DFT results

TiAl in P4/mmm, L10 structure, in biaxial tension in (100), equal strains in the plane, free along its normal by r2SCAN (remark: run without spin, though a magnetic state lies lower at the highest stress) => average in-plane true stress at 0.8% biaxial strain 1.45 GPa, average in-plane true stress at 2% biaxial strain 3.22 GPa, average in-plane true stress at 4% biaxial strain 5.72 GPa, average in-plane true stress at 6% biaxial strain 7.90 GPa, average in-plane true stress at 8% biaxial strain 9.46 GPa, average in-plane true stress at 9% biaxial strain 9.85 GPa